Computed values

* Pd_3 on OH-covered monoclinic HfO₂(1̄11) (terminal OH: 2.3 nm⁻², bridging OH: 2.3 nm⁻²), lowest-energy non-flat-lying structure: r2SCAN+rVV10 shortest Pd-Pd bond length in the cluster 2.45 Å, nearest-neighbour distance to surface O 2.15 Å, Q_Bader of the cluster -0.01 e, total Hirshfeld spin moment of the cluster 0.0 μB, cluster–substrate binding energy excluding the relaxation of the detached cluster (positive = bound) 3.31 eV
* cluster of 3 Pd atoms on a single layer of 1T-PtSe₂, most stable flat-lying geometry: r2SCAN+rVV10 shortest Pd-Pd bond length in the cluster 2.85 Å, nearest-neighbour distance to surface Se 2.45 Å, Q_Bader of the cluster 0.22 e, total Hirshfeld spin moment of the cluster 0.0 μB, cluster–substrate binding energy excluding the relaxation of the detached cluster (positive = bound) 5.58 eV